- MnCo5Ga2 [P4/mmm]: DFT-r2SCAN total magnetic moment per atom 1.28 μ_B/atom